Computed values

1. Ti2ZnZr3, (110)-oriented slab, around 9 Å in thickness: PBEsol+DMFT largest local d moment surviving at long times in the paramagnet 0.322 μB, max. instantaneous d moment 1.699 μB, mass enhancement m*/m 1.123
2. (11-20) ordered CrTa0.5Nb0.5C2 surface [R-3m], film thickness 7.7 Å: GGA-PBEsol density of states within about 0.2 eV of the Fermi energy 0.644 states/eV per atom, near-E_F spin polarization 8.21 %, largest atomic spin magnetic moment 1.255 μB
3. Hf3SnO8 [P2]: B1WC calculated largest gap near E_F 5.239 eV, calculated HOMO-LUMO energy gap ΔE_HL 5.239 eV
4. Ti3MoRuCo [P4mm], neutral Ti vacancy (next to 4 Co, 4 Ru and 6 Ti), 24-atom cell, from the pure elements: r2SCAN+rVV10 E_form 3.5 eV
5. Cu2InGaSe2Te2 [C2], (100) surface, 8.8 Å film: r2SCAN meta-GGA EA 3.9 eV
6. (11-20) AsCuSr surface [P6_3/mmc], film thickness 4.2 Å: r2SCAN meta-GGA mean nearest-neighbor separation 2.528 Å, separation of the film's two opposite outermost atomic planes 2.074 Å, smallest interatomic separation 2.303 Å
7. Ta11Nb [Cmmm]: GGA-PBEsol density of states within about 0.4 eV of the Fermi energy 1.316 states/eV per atom, G_VRH 68.74 GPa, aggregate Young's modulus Y (VRH) 185.5 GPa, Voigt-Reuss-Hill Poisson ratio ν_VRH 0.349, polycrystalline longitudinal sound velocity 4.267 km/s, polycrystalline shear wave velocity 2.053 km/s
8. (010) Cs2Hg2SnTe4 surface [C2/m], film thickness 9.4 Å: r2SCAN+rVV10 surface energy γ 0.3 J m-2
9. (100) ordered CdS0.6Te0.4 surface [Imm2], film thickness 8.6 Å: DFT-LDA calculated band gap 1.5 eV [experiment: CdS0.6Te0.4 (alloy): optical gap 1.54 eV (film, direct allowed transition, Tauc plot)]
10. anhydrous calcium sulfate (CaSO4) [I4_1/a], neutral Ca vacancy, periodic cell with 24 atoms: DFT-LDA net magnetic moment of the simulation cell (spin only) 1.997 μB, largest atomic spin magnetic moment 0.199 μB
11. Cr4S8Sn [F-43m]: GGA-PBEsol density of states within about 0.4 eV of the Fermi energy 0.318 states/eV per atom, near-E_F spin polarization 66.41 %, largest atomic spin magnetic moment 2.657 μB
12. K2RuCl4Br2 [I4/mmm]: PBEsol+DMFT largest local d moment surviving at long times in the paramagnet 1.751 μB, max. instantaneous d moment 2.137 μB